Simulation summary

crystal & space group & system & functional & result \\
\hline
Li4RhH4 & I4/m & neutral H vacancy, 36-atom cell & PBEsol & density of states within about 0.4 eV of the Fermi energy 0.141 states/eV per atom \\
BiSbTe$_3$ & #10 & 2D sheet, 2 layers & LDA & calculated lowest direct band-gap energy E$_{dir}$ 0.492 eV \\